DFT results

At the r2SCAN+rVV10 level, Cs2NaAcCl6 [P21/c] shows a main component Vzz of the EFG tensor at Cs of 3.02 ×10²¹ V/m², an EFG asymmetry (Cs) of 0.67, a magnitude of CQ(Cs) of 0.250 MHz, a Cs NQR frequency ν_NQR (highest line) of 0.051 MHz, a main component Vzz of the EFG tensor at Na of 0.052 ×10²¹ V/m² and an EFG asymmetry (Na) of 0.69.
At the r2SCAN level, In1 Sr2 Zn1 [P4/mmm] shows a main component Vzz of the EFG tensor at Sr of -3.03 ×10²¹ V/m², an EFG asymmetry (Sr) of 0.42, a magnitude of CQ(Sr) of 22.4 MHz, a Sr NQR frequency ν_NQR (highest line) of 3.68 MHz, a main component Vzz of the EFG tensor at Zn of -1.09 ×10²¹ V/m² and an EFG asymmetry (Zn) of 0.00.